Simulation summary

Within rev-vdW-DF2, orthorhombic GeSi3O8 in Cmmm is found to have a m_h* (harmonic average over directions) of 1.320 m0.

Within DFT-PBE, alpha-quartz-type carbon dioxide (at 7.5 GPa) (remark: doubtful) is found to have a m_h* (harmonic average over directions) of 1.754 m0.

monoclinic Sc5GaN6 in C2/m was studied in DFT-PBE, where its m_h* (harmonic average over directions) equals 0.418 m0.

Within DFT-PBEsol, rhombohedral GaLu3O6 in R3 (remark: doubtful) is found to have a m_h* (harmonic average over directions) of 3.175 m0.

In2Al2P3As in Pm was studied in DFT-PBE, where its m_h* (harmonic average over directions) equals 0.220 m0.

Within DFT-PBEsol, rhombohedral SnSi6C7 in R3m (-2% biaxial strain in the (0001) plane) (remark: doubtful: the gap is so narrow that the bands may be inverted) is found to have a m_h* (harmonic average over directions) of 0.605 m0.

HfSi2GeO8 in P-1 was studied in DFT (LDA), where its m_h* (harmonic average over directions) equals 1.563 m0.

orthorhombic WMoSe2Te2 in Imm2 was studied in PBE+D3(BJ), where its m_h* (harmonic average over directions) equals 1.283 m0.

Within DFT-PBE, tetragonal Ba3Zr2SnO9 in P4/mmm (at 4 GPa) is found to have a m_h* (harmonic average over directions) of 1.323 m0.

orthorhombic InB5N3P3 in Amm2 was studied in PBE+D3(BJ), where its m_h* (harmonic average over directions) equals 0.141 m0.

Within optB88-vdW, orthorhombic BaTeF6 in Fdd2 (-1% uniaxial strain along [010]) (remark: doubtful) is found to have a m_h* (harmonic average over directions) of 5.789 m0.

monoclinic K2CoI4 in P2_1/m (+0.8% biaxial strain in the (001) plane) was studied in DFT-PBEsol (remark: doubtful), where its m_h* (harmonic average over directions) equals 2.937 m0.

Within DFT (LDA), cubic GaAl3N4 in P-43m is found to have a m_h* (harmonic average over directions) of 0.632 m0.

trigonal Al3As2Sb in P3m1 was studied in DFT (r2SCAN), where its m_h* (harmonic average over directions) equals 0.300 m0.

orthorhombic lead scandium tantalate (Pb2ScTaO6) in Amm2 was studied in DFT-PBEsol, where its m_h* (harmonic average over directions) equals 0.556 m0, its polycrystalline shear modulus in the Voigt-Reuss-Hill approximation equals 52.89 GPa, its modulus of elasticity (Hill average) equals 138.3 GPa, its Poisson's ratio from the Hill-averaged bulk and shear moduli equals 0.307 and its polycrystalline P-wave velocity equals 4.599 km/s.

Within DFT (LDA), alpha-lead(II) oxide in P4/nmm (+2.25% biaxial strain in the (001) plane) (remark: doubtful) is found to have a m_h* (harmonic average over directions) of 1.991 m0.

monoclinic Si5GeN8 in Cc was studied in revPBE+D3(BJ) (remark: doubtful), where its m_h* (harmonic average over directions) equals 1.404 m0.

Within mBJ, rhombohedral InScO3 in R3m (remark: doubtful) is found to have a m_h* (harmonic average over directions) of 2.048 m0.

orthorhombic Ga2PAs in Pmn2_1 (-2% biaxial strain in the (001) plane) was studied in LDA+SOC, where its m_h* (harmonic average over directions) equals 0.136 m0.

tetragonal titanium orthosilicate (TiSiO4) in I-4 was studied in PW91 (remark: doubtful), where its m_h* (harmonic average over directions) equals 1.676 m0.

Ge3Si3N8 in R3 was studied in PBEsol+D3(BJ) (remark: doubtful), where its m_h* (harmonic average over directions) equals 1.435 m0.

polar orthorhombic hafnium oxide in Pca2_1 (+2% biaxial strain in the (001) plane) was studied in DFT-PBEsol, where its m_h* (harmonic average over directions) equals 1.877 m0, its strain-induced change in total energy equals 12.10 meV per atom and its direction-averaged in-plane stress σ_ip (positive for tension) equals 8.853 GPa.

monoclinic LaYSc2O6 in Cm (+0.75% uniaxial strain along [100]) was studied in DFT-PBEsol (remark: doubtful), where its m_h* (harmonic average over directions) equals 1.764 m0.

trigonal BaCd2P2 in P-3m1 (+0.8% biaxial strain in the (0001) plane) was studied in GLLB-SC, where its m_h* (harmonic average over directions) equals 0.214 m0.